| Crystal | Space group | Functional | Relative weight of four-phonon processes in the scattering of heat-conducting phonons at room temperature (r2SCAN+U Boltzmann transport) [%] | Increase in κL for isotopically pure versus natural material at room temperature in r2SCAN+U [%] |
|---|---|---|---|---|
| Mg2Mo3O8 | P63mc | r2SCAN+U | 1.7 | 5.58 |